Computed values

Compound & Symmetry & System & Functional & Calculated E$_{g}$ [eV] \\
\hline
monoclinic CdPb$_{3}$Sn$_{2}$Se$_{6}$ (cadmium lead tin selenide) & #6 & at 3 GPa & WC & 0.00 \\
orthorhombic NbRuN$_{2}$ (niobium ruthenium nitride) & #26 & - & HSE06 & 0.00 \\
CaGa2TiO6 & R3 & - & HSE06 & 5.00 \\
Ti2NbC2 & C2/c & - & HISS & 0.00 \\